{"formula": "YFeAl4", "sg": "No. 51", "case": "Ti substitutional on Y, on 1 of 4 sublattice sites", "xc": "SCAN+rVV10", "density of states within about 0.4 eV of the Fermi level [states/eV per atom]": 0.434}
{"formula": "TiMo2GaC2", "sg": "No. 194", "case": "Zn substitutional on Ga, on 1 of 8 sublattice sites", "xc": "r²SCAN+D3(BJ)-ATM", "density of states within about 0.4 eV of the Fermi level [states/eV per atom]": 0.395}
{"formula": "Ti2ZnSn", "sg": "No. 139", "case": "Ta substitutional on Ti, on 1 of 18 sublattice sites", "xc": "r²SCAN+D3(BJ)-ATM+SOC", "density of states within about 0.4 eV of the Fermi level [states/eV per atom]": 0.674}
{"formula": "SrMg2YAu4", "sg": "R-3m", "case": "neutral Mg vacancy, 32-atom cell", "xc": "r²SCAN+SOC", "density of states within about 0.4 eV of the Fermi level [states/eV per atom]": 0.468}
{"formula": "In4GeS3", "sg": "No. 59", "xc": "r²SCAN+rVV10", "density of states within about 0.4 eV of the Fermi level [states/eV per atom]": 0.226}
{"formula": "In2HgTe2", "sg": "No. 2", "case": "Pb substitutional on In (next to 2 Hg and 4 Te), on 1 of 12 sublattice sites", "xc": "r2SCAN meta-GGA", "density of states within about 0.4 eV of the Fermi level [states/eV per atom]": 0.332}
{"formula": "Hf2CSe", "sg": "No. 194", "xc": "r2SCAN meta-GGA", "density of states within about 0.4 eV of the Fermi level [states/eV per atom]": 0.204}
{"formula": "Cu2ZnO4", "sg": "R3m", "case": "neutral Cu vacancy (6-fold site), 28-atom cell", "xc": "DFT (PBEsol)", "density of states within about 0.4 eV of the Fermi level [states/eV per atom]": 0.822}
{"formula": "TiMo5PtAl", "sg": "No. 25", "case": "neutral Pt vacancy, supercell size: 32 atoms", "xc": "HSE06 hybrid DFT", "remark": "doubtful: the average over energy may be far from the value at the Fermi level itself, and can even change the other way", "density of states within about 0.4 eV of the Fermi level [states/eV per atom]": 0.710}
{"formula": "MgLa2Zn3", "sg": "No. 123", "xc": "DFT (PBEsol)", "density of states within about 0.4 eV of the Fermi level [states/eV per atom]": 0.761}
{"formula": "In2AlSb3", "sg": "No. 36", "xc": "r2SCAN meta-GGA", "density of states within about 0.4 eV of the Fermi level [states/eV per atom]": 0.314}
{"formula": "Ba8IrO2", "sg": "No. 2", "xc": "TASK", "density of states within about 0.4 eV of the Fermi level [states/eV per atom]": 0.718}
{"formula": "La2Ru5Si4", "sg": "No. 69", "case": "Au substitutional on Ru (site 2 of 3), 5% Au doping", "xc": "OFR2", "density of states within about 0.4 eV of the Fermi level [states/eV per atom]": 0.378}
{"formula": "ScZn2Ge", "sg": "No. 123", "xc": "SOGGA", "density of states within about 0.4 eV of the Fermi level [states/eV per atom]": 0.308}
{"formula": "SnSi15", "sg": "No. 156", "xc": "r²SCAN+SOC", "density of states within about 0.4 eV of the Fermi level [states/eV per atom]": 0.058}
{"formula": "ScTiSi", "sg": "P4/nmm", "xc": "LDA (VWN)", "density of states within about 0.4 eV of the Fermi level [states/eV per atom]": 0.957}
{"formula": "BaMn2Sn2", "sg": "No. 139", "xc": "DFT-LDA", "density of states within about 0.4 eV of the Fermi level [states/eV per atom]": 0.611, "largest spin moment on one atom [μB]": 3.273}
{"formula": "MgV2O4", "sg": "No. 141", "xc": "HSE06 hybrid DFT", "remark": "not the ground state; doubtful: the cell's symmetry or starting geometry may have kept it from a lower structure", "density of states within about 0.4 eV of the Fermi level [states/eV per atom]": 0.015}
{"formula": "Pd12CuSn3", "sg": "No. 123", "xc": "r²SCAN+SOC", "density of states within about 0.4 eV of the Fermi level [states/eV per atom]": 0.649}
{"formula": "Y6AsN2S2", "sg": "No. 12", "xc": "r²SCAN+D3(BJ)-ATM", "density of states within about 0.4 eV of the Fermi level [states/eV per atom]": 0.365}
{"formula": "CoPtNi3Al3", "sg": "No. 38", "xc": "rSCAN", "density of states within about 0.4 eV of the Fermi level [states/eV per atom]": 0.644}
{"formula": "Nb2GaB", "sg": "P63/mmc", "xc": "optB86b-vdW", "density of states within about 0.4 eV of the Fermi level [states/eV per atom]": 0.314}
{"formula": "TaWSe3Te", "sg": "P3m1", "case": "Bi substituting for Ta (next to 3 Se and 3 Te), 1 in 8", "xc": "r²SCAN+rVV10", "remark": "doubtful: the cells may differ in a second way, such as a distortion that only some of them made, so their differences needn't come from the stated change", "density of states within about 0.4 eV of the Fermi level [states/eV per atom]": 0.316}
{"formula": "Ta2WPt", "sg": "No. 40", "xc": "DFT (PBEsol)", "density of states within about 0.4 eV of the Fermi level [states/eV per atom]": 0.982, "energy of mixing from W3Pt and Ta3Pt in the Pm-3n structure [meV/atom]": -5.233}
{"formula": "MnCuFeGe3", "sg": "No. 74", "xc": "DFT (PBEsol)", "density of states within about 0.4 eV of the Fermi level [states/eV per atom]": 0.603, "spin polarisation near the Fermi level [%]": -18.77, "largest spin moment on one atom [μB]": 1.055, "energy of mixing from Mn2FeGe3 and Cu2FeGe3 in the Cmmm structure [meV/atom]": 6.559}
{"formula": "Y5SiSe5", "sg": "No. 2", "case": "neutral Y vacancy (site 3 of 3), supercell size: 33 atoms", "xc": "r2SCAN meta-GGA", "remark": "doubtful: the average over energy may be far from the value at the Fermi level itself, and can even change the other way", "density of states within about 0.4 eV of the Fermi level [states/eV per atom]": 0.110}
{"formula": "Pt8ZrSn7", "sg": "No. 12", "case": "closely spaced impurity pair", "xc": "HSE06 hybrid DFT", "density of states within about 0.4 eV of the Fermi level [states/eV per atom]": 0.300}
{"formula": "RuSn2", "sg": "I4/mcm", "case": "Pb substituting for Ru, 1 in 8", "xc": "DFT (PBEsol)", "density of states within about 0.4 eV of the Fermi level [states/eV per atom]": 0.503}
{"formula": "ZrCo4Au", "sg": "No. 216", "case": "Al substitutional on Co, on 1 of 16 sublattice sites", "xc": "r²SCAN+rVV10", "density of states within about 0.4 eV of the Fermi level [states/eV per atom]": 0.872, "spin polarisation near the Fermi level [%]": -51.70, "largest spin moment on one atom [μB]": 1.837}
{"formula": "Fe2CoGe", "sg": "F-43m", "case": "Mo substituting for Ge, 1 in 8", "xc": "r²SCAN+rVV10", "density of states within about 0.4 eV of the Fermi level [states/eV per atom]": 0.574, "spin polarisation near the Fermi level [%]": -32.57, "largest spin moment on one atom [μB]": 2.951}
{"formula": "Sr3Pd4Sn7", "sg": "No. 2", "case": "neutral Sn vacancy (12-fold site), supercell size: 28 atoms", "xc": "r²SCAN+SOC", "density of states within about 0.4 eV of the Fermi level [states/eV per atom]": 0.437}
{"formula": "CaCuO2", "sg": "Cmmm", "xc": "HSE06 hybrid DFT", "density of states within about 0.4 eV of the Fermi level [states/eV per atom]": 0.161}